First-principles data

At the r2SCAN meta-GGA level, gallium mononitride (space group R3m, no. 160) (in the unit cell of AlN) shows a calculated lowest direct bandgap of 2.828 eV. As measured, unstrained GaN (P63mc) has a band gap of 3.44 eV (direct).

At the HSE06 hybrid DFT level, CaAgP (space group F-43m, no. 216) shows a calculated lowest direct bandgap of 0.736 eV.